Formula; Symmetry; System; Method; Remark; Result
RuAl2; I4/mmm; niobium-on-aluminum substitution, site fraction 1/18; PBEsol+SOC; doubtful; "net spin moment of the cell 0.366 μB; largest spin moment on one atom 0.074 μB; largest orbital moment on one atom, in size 0.007 μB"
SrAl2Se4; Cccm; tin-on-aluminum substitution, site fraction 1/16; DFT (r2SCAN); -; "net spin moment of the cell 1 μB; largest spin moment on one atom 0.183 μB"
CuBC4N4; P-43m; Ni substituting for B, 1 in 4; PBEsol+U; -; "net spin moment of the cell 0.999 μB; largest spin moment on one atom 0.199 μB"
BaSrAg2P2; P-3m1; germanium-on-phosphorus substitution, site fraction 1/8; DFT (PBEsol); doubtful; "net spin moment of the cell 0.389 μB; largest spin moment on one atom 0.058 μB"
cubic SrTiO3; -; arsenic-on-titanium substitution, site fraction 1/8; AM05; doubtful; "net spin moment of the cell 0.231 μB; largest spin moment on one atom 0.048 μB"
LaTaO4; Cmc2_1; tin-on-tantalum substitution, site fraction 1/4; GAM; -; "net spin moment of the cell 1 μB; largest spin moment on one atom 0.511 μB"
K3Ta2FeO9; P-3m1; neutral iron antisite on the tantalum site, 30 atoms per supercell; DFT (r2SCAN); -; "net spin moment of the cell 13 μB; largest spin moment on one atom 3.820 μB"
LiFeTi2O6; R3; sodium-on-lithium substitution, site fraction 1/4; DFT (PBEsol); not the ground state; "net spin moment of the cell 20 μB; largest spin moment on one atom 3.819 μB"
MgBe2N2; P-3m1; neutral magnesium vacancy, 45 atoms per supercell; hybrid DFT (HSE06); doubtful; net spin moment of the cell 0.000 μB
C-type Sc2O3; -; hydrogen-on-oxygen substitution, site fraction 1/24; DFT (PBEsol); -; "net spin moment of the cell 0.962 μB; largest spin moment on one atom 0.121 μB"
Cd3B2O6; P-1; neutral B vacancy (site 1 of 2), 44-atom cell; optPBE-vdW; -; "net spin moment of the cell 1.001 μB; largest spin moment on one atom 0.355 μB"
Rb2ThCl2I4; C2/m; neutral chlorine vacancy, 36 atoms per supercell; DFT (PBEsol); -; "net spin moment of the cell 0.987 μB; largest spin moment on one atom 0.309 μB"
double perovskite Sr2AlTaO6; -; iridium-on-tantalum substitution, site fraction 1/4; DFT (LDA); -; "net spin moment of the cell 2 μB; largest spin moment on one atom 1.025 μB"
BaCO3; Ama2; sodium-on-barium substitution, site fraction 1/6; DFT (PBEsol); -; "net spin moment of the cell 1 μB; largest spin moment on one atom 0.067 μB"
In5Ga3Se4S4; P1; antimony-on-selenium substitution (site 2 of 4), site fraction 1/8; DFT (LDA); doubtful; "net spin moment of the cell 0.490 μB; largest spin moment on one atom 0.107 μB"
eulytite (Bi4Si3O12); -; zirconium-on-bismuth substitution, site fraction 1/8; DFT (LDA); -; "net spin moment of the cell 0.997 μB; largest spin moment on one atom 0.433 μB"